DFT results

According to PBEsol, the band of the rock of CH3 bonded to N (mixed with the bend of NH bonded to Hf and N; the lower in wavenumber of 2 such; one mode per cell) at the reacting site after the step O-HfCl3* + Me2NNH2 → O-HfCl2(NHNMe2)* + HCl (earlier: HfCl4 binds at O-H and loses Cl as HCl) on α-cristobalite SiO2(101) with 4.9 single silanols per nm² (1.6 nm² cell) (remark: not checked against measurements; the product may have lower forms) has an out-of-plane IR intensity per cell of 0.0 km/mol.
At the PBEsol level, the band of the symmetric C-H stretch of CH3 bonded to N (the lower in wavenumber of 2 such; one mode per cell) at the reacting site after the step N-H* + Hf(NMe2)4 → N-Hf(NMe2)3* + HNMe2 on (10-10) face of beta-Si3N4 carrying 4.5 NH2 sites and 4.5 NH sites per nm² (in-plane cell area of 1.3 nm²) (remark: not checked against measurements; the product may have lower forms) shows an out-of-plane IR intensity per cell of 0.1 km/mol.
According to r2SCAN+rVV10, the band of the symmetric Si-Cl stretch of Cl bonded to Si (mixed with the Si-Si stretch of SiH bonded to two Cl and Si; one mode per cell) at the reacting site after the step SiH2Cl2(g) → SiHCl2* + H* (at an adatom and the nearest rest atom (bare Si and bare Si)) on clean Si(111)-2×2 with adatoms (1.5 nm² cell) (remark: not checked against measurements; the product may have lower forms) has an out-of-plane IR intensity per cell of 13 km/mol.